According to r²SCAN, a Zn atom (bonded to 4 O; 3.40 Å from the defect) at an O vacancy (charge +2; the missing O was bonded to 2 Ga and 1 Zn; nearest metals Zn at 1.8 Å, Ga at 2.0 Å, Ga at 2.4 Å, Ga at 3.0 Å and Zn at 3.2 Å) in amorphous Ga-Zn-O with Ga:Zn = 1:1 (remark: such values missed their lab check; a learned potential made the glass) has a quadrupole coupling C_Q of ⁶⁷Zn of 22.8 MHz and a field-gradient asymmetry η of 0.52.
At the r2SCAN with HSE06 band edges level, a Br-for-O substitution (Br_O) in bixbyite scandium(III) oxide (remark: the host's gap may be too narrow; the carriers probably lie mostly on the host's atoms; this method missed its lab check) shows a transition level above valence band (+1/0) of 4.82 eV, a transition level below conduction band (+1/0) of 0.87 eV, a transition level above valence band (0/-1) of 5.17 eV and a transition level below conduction band (0/-1) of 0.53 eV.
At the ωB97M-V/SMD//B3LYP-D4 with no outer waters level, the aqueous [Ce(C3H2O4)(OH)(H2O)4]⁺ ion (distorted pentagonal bipyramidal, singlet, ligand bound by 2 carboxyl O; ligand, in any protonation state: malonate) shows an intrinsic atomic orbital charge on Ce of 1.47 e, an intrinsic atomic orbital charge on the malonate ligand of -1.08 e, an intrinsic atomic orbital charge on the hydroxide ligand of -0.21 e, a mean intrinsic atomic orbital charge per water ligand of 0.21 e and an intrinsic atomic orbital charge on the most positive H of 0.437 e.
According to PBE0-D3(BJ)//ωB97X-D3(BJ), the gas-phase reaction Ru(C2H5)Cp(CO)2 + Si(NH2)(OSiH3)3 → Ru(NHSi(OSiH3)3)Cp(CO)2 + C2H6 (second reactant: a molecular model of an amino group on oxide; surface modeled: silicon oxynitride) (remark: not checked against measurements) has a transition-state enthalpy at 298 K (relative to the separated reactants, singlet path, step 1 of 3) of 195.2 kJ/mol.
According to r2SCAN-D4/SMD//B3LYP-D4, the aqueous cleavage of the Si-O bond of Si(C(CH3)3)(CH3)2-OSiH3 (a cluster model of a silylated oxide or low-k film) by HF (3 further explicit waters, etchant at 1 mol/L, direct path with no adduct) (remark: this method missed its lab check; the change with temperature is unreliable) has a log10 of the Eyring rate per bond in s⁻¹ (80 °C, 1 mol/L of etchant) of -5.4.
According to HSE, O-vacancy defect near the interface between Al2SiO5 and GaN(0001) (3.3 Å into the amorphous Al2SiO5 from interface 1, the Ga face, (0001), of GaN against Al2SiO5, at a site bonded to 2 Al + 1 Si) (remark: one site in one model; includes a wider rearrangement of the stack; not converged with the cell's size; a lower structure may be missing; this method missed its lab check) has a transition level above valence band of GaN (+2/0) of 3.08 eV, a transition level below conduction band of GaN (+2/0) of 0.13 eV, a transition level above valence band of amorphous Al2SiO5 (+2/0) of 3.91 eV and a transition level below conduction band of amorphous Al2SiO5 (+2/0) of 1.80 eV.
According to PBEsol + Landauer transport, N-decorated Σ3 (111)[1-10] STGB of BCC W (interstitial, 5.75 solute atoms per nm²) (remark: the same calculation in r2SCAN missed its lab check on pure metals' clean boundaries; the functionals differ widely on the added resistance; may not be converged) has a specific resistance added to the clean boundary's of 0.13 fΩ m², a specific resistance of 1.54 fΩ m², a mean electron reflection probability of 58.9 % and a Landauer conductance per area of 0.3822 ×10¹⁵ S/m².
According to RPBE on r2SCAN geometries, diffusion of interstitial Nb in cubic ZrC (zirconium monocarbide) in Fm-3m, #225 (remark: not checked against measurements) has a migration barrier (in all three dimensions) of 1.35 eV and a solution energy at the highest saddle (against bulk Nb) of 9.56 eV.
At the RPBE//r2SCAN+rVV10 level, the ligand transfer F* + Htfac → tfac* + HF (tfac = trifluoroacetylacetonate), which hands tfac to a top Si atom (originally bonded to 3 O and 1 F) on α-cristobalite SiO2(101) with 4.9 F per nm² (1.63 nm² cell) (remark: r2SCAN+rVV10 missed its lab check on barriers; the product has a lower form) shows an overall barrier (largest rise from any state to a later one, desorption included) of 1.87 eV.
At the r2SCAN+rVV10 with HSE06 band edges level, a Gd-for-Sb substitution (Gd_Sb) in orthorhombic antimony(III) selenide in Pnma, #62 (on the 4c site with 6 Se neighbours at a mean 2.95 Å, with chemical potentials relative to the elements of 0 eV for Gd and 0 eV for Sb) (remark: the guest's 4f shell is frozen; not checked against measurements) shows a formation energy with Fermi level at valence band top (charge +2) of -5.06 eV, a formation energy with Fermi level at valence band top (charge +1) of -4.48 eV, a formation energy with Fermi level at valence band top (charge 0) of -4.51 eV, a formation energy with Fermi level at valence band top (charge -1) of -2.91 eV, a formation energy with Fermi level at valence band top (charge -2) of -1.92 eV and a formation energy with Fermi level in mid gap of -4.51 eV.
At the r²SCAN level, Mn substitution for Ti at the (113) TB of C54 TiSi2 (substituting for Ti 3.5 Å from the boundary plane, one solute atom per 0.72 nm², with a the shortest axis and c the longest) (remark: not checked against measurements) shows a segregation energy from a substitutional site in bulk TiSi2 (negative if bound) of -0.11 eV.
According to ωB97X-D3(BJ), the reactant complex (RC) for the ligand-exchange reaction InF3 + BBr3 → InBrF2 + BBr2F in the gas phase (singlet) has a B-F distance (bond that the reaction forms) of 3.96 Å and a B-F Mayer bond order (bond that the reaction forms) of 0.00.